DFT results

r2SCAN predicts that CoZrMg [Cmcm] (at 6 GPa) has a mean atomic volume of 17.2 A^3/atom. PBEsol predicts that MnTlF$_{6}$ [R$\bar{3}$] (remark: doubtful: two programs disagree under PBEsol) has a mean atomic volume of 15.0 A^3/atom. TASK predicts that ZrS$_{3}$ [P2$_{1}$/m] (+2% uniaxial strain along [100], other dimensions held) has a calculated band gap of 1.87 eV. Experiment gives unstrained ZrS3 (ZrSe3 type, P21/m) an optical gap of 2.2 eV (optical absorption). r2SCAN gives ceria (CeO$_{2}$) (+4.5% shear strain between [001] and [110]) a lowest optical phonon frequency at Γ (imaginary shown as negative) of 258.6 cm^-1, a mean clamped-ion dielectric constant of 6.898 and a mean long-wavelength refractive index of 2.627. As measured, unstrained CeO2 (fluorite, Fm-3m) has an electronic permittivity of 5.31 and a refractive index of 2.2 (infrared). SevenNet-0 (machine-learned potential) predicts that Sn4SSe2Te [P2/m] has a mean atomic volume of 28.5 A^3/atom. HSE06 predicts that Mg$_{2}$KBO$_{3}$Cl$_{2}$ [R32] has a calculated band gap of 6.42 eV. HSE06 gives ordered Mg$_{0.75}$Cd$_{0.25}$O [Pmm2] (on the lattice of Mg3ZnO4) a calculated band gap of 2.62 eV. PBEsol gives V$_{2}$ScYO$_{8}$ [I$\bar{4}$m2] an isotropic aggregate V$_{S}$ of 3.583 km/s and a Θ$_{D}$ (elastic) of 517.5 K.